Simulation summary

monoclinic FeLi₂O₈S₂
functional: r2SCAN+U
C11: 94.2 GPa
C12: 42.4 GPa
C13: 25.8 GPa
C22: 91.9 GPa
C23: 30.6 GPa
C33: 67.9 GPa

Ir₂Sn₄Y₃ [C2/m, #12]
functional: r2SCAN meta-GGA
C44: 32.6 GPa
C55: 31.5 GPa
C66: 64.8 GPa
C15: -2.7 GPa
C25: 5.2 GPa
C35: -28.9 GPa